Calculated properties

With r2SCAN ΔSCF on r2SCAN+rVV10 geometries, we obtain for a C atom (bonded to 3 H and Al; one of 2 alike) of intact adsorbed AlMe2Cl on siloxane-bridged α-quartz SiO2(0001), bare (coverage 0.70 per nm²) (remark: its lab check passed, but had no case like this) a BE(C 1s) relative to E_vac of the surface prior to adsorption (single-line experimental calibration) of 288.47 eV.
Calculations on a C atom (bonded to 3 H and C) of intact adsorbed BuSH on fluorinated monoclinic HfO2(-111), with 18.3 F per nm² (coverage 0.76 per nm²) with PBEsol ΔSCF on r2SCAN+rVV10 geometries (remark: its lab check passed, but had no case like this; the surface is metastable, as it has a lower form; a bond of the surface opens) yield a BE(C 1s) relative to E_vac of the surface prior to adsorption (single-line experimental calibration) of 290.31 eV.